## cubic PbTe(110) grown on tetragonal ZnGeAs<sub>2</sub>(110)
r²SCAN+rVV10 with HSE06 band edges results
valence band offset of the film with respect to the substrate: -0.0632 eV
conduction band offset of the film with respect to the substrate: -0.699 eV

## cubic BaZrO<sub>3</sub>(100) grown on cubic CdSe(110), lattice match 2
r²SCAN+rVV10 with HSE06 band edges results
valence band offset of the film with respect to the substrate: -1.95 eV
conduction band offset of the film with respect to the substrate: 1.34 eV

## monoclinic PaOBr<sub>3</sub>(001) grown on cubic GaAs(110)
r²SCAN+rVV10 with HSE06 band edges results
valence band offset of the film with respect to the substrate: -2.20 eV
conduction band offset of the film with respect to the substrate: -0.705 eV

## P-3m1 SrMg2Bi2(0001) on I-42d CuBS2(103), fit 4
r²SCAN+rVV10 with HSE06 band edges results
valence band offset of the film with respect to the substrate: 1.66 eV
conduction band offset of the film with respect to the substrate: -0.514 eV

## cubic SrTiO<sub>3</sub>(100) grown on cubic GaAs(100), lattice match 2
r²SCAN+rVV10 with HSE06 band edges results
valence band offset of the film with respect to the substrate: -2.67 eV
conduction band offset of the film with respect to the substrate: -0.643 eV
experimental value: the interface of GaAs with SrTiO3: valence band offset 2.5 eV (GaAs's edge is the higher, film, oxide grown by MBE, XPS), conduction band offset 0.6 eV (in size, MBE film, XPS)

## Pbcn CaNb2O6(100) on P63mc ZnO(11-20)
r²SCAN+rVV10 with HSE06 band edges results
valence band offset of the film with respect to the substrate: -0.955 eV
conduction band offset of the film with respect to the substrate: 1.81 eV

## orthorhombic LaAsTe(100) grown on rhombohedral MgTiO<sub>3</sub>(0001), lattice match 2
r²SCAN+rVV10 with HSE06 band edges results
valence band offset of the film with respect to the substrate: 4.54 eV
conduction band offset of the film with respect to the substrate: -0.269 eV

## P-3m1 BaMg2P2(10-11) on P63mc BeO(10-10)
r²SCAN+rVV10 with HSE06 band edges results
valence band offset of the film with respect to the substrate: 4.54 eV
conduction band offset of the film with respect to the substrate: -3.30 eV

## I41/amd HfSiO4(101) on P-43m Cu3VSe4(110)
r²SCAN+rVV10 with HSE06 band edges results
valence band offset of the film with respect to the substrate: -2.64 eV
conduction band offset of the film with respect to the substrate: 2.95 eV

## zircon-type HfSiO<sub>4</sub>(100) grown on cubic Li<sub>2</sub>Se(110)
r²SCAN+rVV10 with HSE06 band edges results
valence band offset of the film with respect to the substrate: -2.99 eV
conduction band offset of the film with respect to the substrate: 0.619 eV

## F-43m YPtSb(100) on P21/c TaON(11-1)
r²SCAN+rVV10 with HSE06 band edges results
valence band offset of the film with respect to the substrate: 3.10 eV
conduction band offset of the film with respect to the substrate: 0.665 eV

## orthorhombic MoO<sub>3</sub>(100) grown on trigonal Se(10-10)
r²SCAN+rVV10 with HSE06 band edges results
valence band offset of the film with respect to the substrate: -2.98 eV
conduction band offset of the film with respect to the substrate: -1.36 eV